First-principles data

Q: What does DFT-r2SCAN give for LaSc3Cu8 (space group P3m1)?
A: The ħω_p is 3.39 eV, the root-mean-square Fermi velocity is 3.25 ×10⁵ m/s, the product of electrical resistivity ρ and carrier mean free path λ is 14.6 ×10⁻¹⁶ Ω m², the plasma frequency along the direction where it is lowest is 2.33 eV, the plasma frequency along the direction where it is highest is 3.81 eV and the ρλ product along the best axis is 11.8 ×10⁻¹⁶ Ω m².

Q: What does DFT-r2SCAN give for Hf2NbZn6 (space group P6/mmm)?
A: The enthalpy of formation is -0.21 eV atom⁻¹.

Q: What does DFT-r2SCAN give for orthorhombic NiPd$_{4}$Al (space group Cmmm) (remark: metallic, and in good metals electrons carry most of the heat)?
A: The K/G is 2.93, the v$_{l}$ is 5.03 km/s, the shear wave velocity is 2.44 km/s, the average sound velocity is 2.74 km/s, the T$_{D}$ is 339 K and the lower limit of lattice thermal conductivity is 0.95 W/mK.

Task: estimate the DFT-r2SCAN result for tetragonal NaAu$_{2}$O$_{4}$ (space group I4$_{1}$/a).
Answer: calculated band gap including spin-orbit coupling 0.00 eV

Q: What does r²SCAN + SOC give for orthorhombic Cs$_{2}$NaAlP$_{2}$ (space group Ibam)?
A: The valence-band spin-splitting energy is 0.00 meV, the coefficient α of the SOC-induced valence-band spin splitting is 0.00 eV Å, the magnitude of the conduction-band spin splitting is 0.00 meV and the linear spin-splitting coefficient of the conduction band is 0.00 eV Å.

Task: estimate the r²SCAN+rVV10 result for NaLiTl2Te2 (space group Ibam).
Answer: calculated smallest same-k valence-to-conduction gap with SOC 1.38 eV

Task: estimate the r²SCAN+U result for orthorhombic Ba$_{2}$CoO$_{4}$ (space group Cmcm).
Answer: formation energy relative to the convex hull 122 meV atom⁻¹ and density ρ 4.84 g/cm3

Q: What does r²SCAN+U give for rhombohedral Li$_{4}$Cu$_{3}$CrO$_{8}$ (space group R$\bar{3}$m)?
A: The enthalpy of formation is -1.55 eV atom⁻¹.

Task: estimate the DFT-HSE06 result for monoclinic CaBiCuSe$_{3}$ (space group P2$_{1}$/m).
Answer: calculated E$_{g}$^dir 1.70 eV, calculated band gap including spin-orbit coupling 0.96 eV and calculated smallest same-k valence-to-conduction gap with SOC 0.97 eV

Task: estimate the r²SCAN+rVV10 result for tetragonal La$_{5}$PtSe$_{4}$ (space group I4/mmm).
Answer: spectral extent of optical hyperbolicity 0.00 eV and average interband ε₂ between 800 and 2500 nm 19

Q: What does DFT-r2SCAN give for orthorhombic Zr$_{2}$Rh$_{5}$Sb (space group Pbam)?
A: The shortest Rh–Sb bond length is 2.65 Å and the shortest Zr–Rh bond length is 2.70 Å.

Task: estimate the DFT-r2SCAN result for orthorhombic ScGa$_{2}$ (space group Imma).
Answer: average interband ε₂ between 800 and 2500 nm 31